At the r2SCAN level, a Li dopant on a Ge site (Li(Ge)) in A15 niobium-germanium (1 in 8) shows a substitution energy of 3.0 eV.
According to r2SCAN, an Al dopant on a Sn site (Al(Sn)) in ScPdCuSn intermetallic (F-43m) (1 in 8) has a substitution energy of -0.3 eV.
According to r2SCAN+rVV10, a Se dopant on a Po site (Se(Po)) in Pb2Bi2S3Po2 (P-3m1) (1 in 8) has a substitution energy of -0.4 eV.
At the PBEsol level, Ge substituting for Mg in akimotoite (MgSiO3) (R-3) (1 in 8) shows a substitution energy of 5.3 eV.
According to r2SCAN, As substituting for Te in Cd3HgSe2Te2 (Cmm2) (1 in 8) (remark: doubtful) has a substitution energy of 1.4 eV.
According to PBEsol, a Bi dopant on a Si site (Bi(Si)) (site 1 of 4) in ordered Ge0.75Si0.25 (P3m1) (1 in 12) has a substitution energy of 1.1 eV.
At the r2SCAN level, a Ta dopant on an In site (Ta(In)) (site 2 of 3) in Pt3In2 intermetallic (P63/mmc) (1 in 16) shows a substitution energy of 0.7 eV.
According to HSE06, Te substituting for At in GeBrAt (P3m1) (1 in 9) (remark: doubtful: it includes the strain energy of another functional's geometry) has a substitution energy of 1.7 eV.